Computed values

## Si₂CSn [Pmm2], at 4.5 GPa
HSE06 hybrid DFT results
remark: doubtful: the average over energy may be far from the value at the Fermi level itself, and can even change the other way
mean density of states in a window of roughly ±0.2 eV centred on E_F: 0.298 states/eV per atom

## Ga₄Co₂Fe [I4/mmm], +2.4% biaxial strain in the (001) plane
OFR2 results
remark: doubtful
mean density of states in a window of roughly ±0.2 eV centred on E_F: 0.448 states/eV per atom
largest single-site spin moment (m_max): 1.249 μ_B

## Ti₂S₃Te [P3m1], at 2 GPa
rVV10 results
mean density of states in a window of roughly ±0.2 eV centred on E_F: 0.389 states/eV per atom

## NiIrSr [Imma]
DFT (PBEsol) results
mean density of states in a window of roughly ±0.2 eV centred on E_F: 0.714 states/eV per atom
Voigt–Reuss–Hill shear modulus: 53.74 GPa
VRH Young's modulus: 141.3 GPa
Poisson's ratio (Hill): 0.314
polycrystalline longitudinal sound velocity: 4.287 km s⁻¹
transverse sound velocity v_t of the polycrystalline aggregate: 2.231 km s⁻¹

## Al₅NiCoTa [Pmm2]
DFT-LDA results
mean density of states in a window of roughly ±0.2 eV centred on E_F: 0.473 states/eV per atom

## MoWPt4 [C2/m], -1.6% biaxial strain in the (100) plane
DFT (PBEsol) results
mean density of states in a window of roughly ±0.2 eV centred on E_F: 0.548 states/eV per atom
E(ε) − E(0): 16.49 meV/atom
mean biaxial stress (tension positive): -11.50 GPa

## CaAg₂Ge [Fm3̄m]
OFR2 results
mean density of states in a window of roughly ±0.2 eV centred on E_F: 0.210 states/eV per atom
mean carrier speed at the Fermi energy: 8.553 10⁵ m/s

## Sn₂Te₃ [R3̄m], -1.5% biaxial strain in the (0001) plane
DFT-LDA results
mean density of states in a window of roughly ±0.2 eV centred on E_F: 0.408 states/eV per atom
E(ε) − E(0): 2.318 meV/atom
mean biaxial stress (tension positive): -0.901 GPa

## Nb2TaSiGe5 [C2]
DFT-LDA results
mean density of states in a window of roughly ±0.2 eV centred on E_F: 0.387 states/eV per atom

## SrPdNi4 [P-6m2]
OFR2 results
mean density of states in a window of roughly ±0.2 eV centred on E_F: 0.984 states/eV per atom
spin polarization near E_F: -58.73 %
largest single-site spin moment (m_max): 0.578 μ_B

## Co2Ga3 [P-3m1]
HSE06 hybrid DFT results
mean density of states in a window of roughly ±0.2 eV centred on E_F: 0.535 states/eV per atom

## GaInLa [P6₃/mmc]
DFT-LDA results
mean density of states in a window of roughly ±0.2 eV centred on E_F: 0.586 states/eV per atom